Calculated properties

Q: What does HSE06 give for CrPt5 [Pm, no. 6] (constrained to the CrAu5 lattice) (remark: doubtful: this method may have relaxed the cell to another structure than the given one)?
A: The total magnetic moment per atom is 0.09 μ_B/atom.

Task: estimate the HSE06 result for 4H-ZnS [P63mc, no. 186] ([0001]–[1-100] shear strain: +3.6%).
Answer: mean NN distance 2.342 Å, minimum distance from S to its nearest neighbors 2.341 Å and largest S–ligand distance in the first coordination shell 2.358 Å

Task: estimate the r²SCAN result for CdB2O4 [I4/m] (on the lattice of MgB2O4).
Answer: calculated min. direct gap 4.404 eV

Q: What does PBEsol give for AlAsSSe3 [P1, no. 1] (-0.8% strain applied along the [010] axis)?
A: The calculated E_gap is 0.54 eV.

Q: What does mBJ give for InAl4AsSb4 [Imm2, no. 44] (constrained to the GaAl4AsSb4 lattice)?
A: The calculated min. direct gap is 1.744 eV.

Q: What does LAK give for Hf2RuPdP2 [Ama2, no. 40] (remark: doubtful: it includes the strain energy of another functional's geometry)?
A: The formation energy per atom is -0.74 eV atom⁻¹.

Q: What does r²SCAN give for BaGe3Te4 [Pm]?
A: The lattice parameter a is 4.686 Å, the b-axis lattice constant is 4.317 Å, the c-axis length is 12.95 Å, the ρ_calc is 5.515 g/cm^3, the mean NN distance is 2.821 Å and the interaxial angle β in the conventional cell is 96.01 deg.

Q: What does BEEF-vdW give for WV2SnS8 [P2/m, no. 10] (remark: doubtful: it relaxed to a cell whose proportions differ from the given one's by over 8%)?
A: The V/N is 21.1 A^3/atom.

Task: estimate the rVV10 result for CdBiI [P21/m, no. 11].
Answer: B0 20 GPa

Q: What does PBEsol give for TiMn2Fe5 [I4/mmm, no. 139] (-1.5% (001) biaxial strain) (remark: doubtful: it relaxed to a cell whose proportions differ from the given one's by over 8%)?
A: The V/N is 10.8 A^3/atom.

Q: What does RPA@r2SCAN give for NbMo5 [P-3m1, no. 164]?
A: The formation energy per atom is -0.08 eV atom⁻¹.

Task: estimate the LDA result for Sc2Se2Te [Immm] (+1% biaxial strain in the (001) plane).
Answer: hole effective mass (harmonic mean over directions) 0.204 m₀, E_strain 1.938 meV/atom and avg. in-plane stress (+ = tension) 1.277 GPa

Q: What does MACE-MPA-0 (machine-learned potential) give for TiMoPdSi3 [Amm2, no. 38]?
A: The formation energy per atom is -0.37 eV atom⁻¹.

Task: estimate the LDA result for CaZn2O3 [Immm, no. 71].
Answer: electron band mass 0.30 m₀

Q: What does mBEEF give for Pb4MgSe3Te2 [R-3m, no. 166]?
A: The calculated min. direct gap is 1.000 eV.

Q: What does MACE-MPA-0 (machine-learned potential) give for PdNi7Si8 [Cm, no. 8] (+2% (010) biaxial strain)?
A: The V/N is 12.5 A^3/atom.

Task: estimate the LDA result for Cd2Ge3O8 [C2/m, no. 12].
Answer: electron band mass 0.23 m₀

Task: estimate the LDA result for Ca2Ir2Pb [Immm] (on the lattice of Ca2Ir2Al).
Answer: calculated E_gap 0.00 eV

Task: estimate the PBEsol result for BaCuSb [P63/mmc, no. 194] (+1% (10-10) biaxial strain).
Answer: c-axis length 9.504 Å, ρ_calc 6.285 g/cm^3, mean NN distance 2.914 Å, minimum distance from Sb to its nearest neighbors 2.616 Å, largest Sb–ligand distance in the first coordination shell 2.634 Å and relative change in the (10-10) interplanar spacing -0.728 %
In the lab, unstrained BaCuSb (BeZrSi type, P63/mmc) shows a = 4.614, c = 9.412 Å.

Q: What does PET-OMat-S (machine-learned potential) give for Ta7Mo [I4/mmm, no. 139]?
A: The B0 is 191 GPa.

Task: estimate the PBEsol result for Cd3PtGa3Ge2 [P-62m, no. 189] (at a pressure of 3 GPa) (remark: doubtful).
Answer: DOS within ~0.2 eV of EF 0.420 states/eV per atom

Task: estimate the r²SCAN result for Cs2NaVClF5 [I4mm] (spins alternating (110) planes).
Answer: largest local magnetic moment (spin contribution) 1.852 Bohr magnetons

Q: What does WC give for Sr3AsClBr2 [P4/mmm, no. 123] (+0.5% (001) biaxial strain)?
A: The calculated min. direct gap is 1.497 eV.

Q: What does mTASK give for C3H9In [P42/n] (at 1.5 GPa)?
A: The calculated min. direct gap is 5.701 eV.